high-temperature barium germanate, oxygen vacancy defect (Vac_O), 4a (0.24, 0.1, 0.59)
functional: r2SCAN with HSE06 band edges
remark: further charges may be stable
charge-state transition level (+2/0) referenced to the VBM: 2.37 eV
charge-state transition level (+2/0) under the CBM: 3.12 eV